We ran r2SCAN+rVV10 on Nb2O5 (niobium oxide) in Pmmn ((010)-plane biaxial strain: +0.75%) and found that its CBM effective mass is 0.71 m0. Experimentally, Nb2O5 (α) has an electron mass of 4 m_e (oxygen-deficient, n-type, Seebeck effect).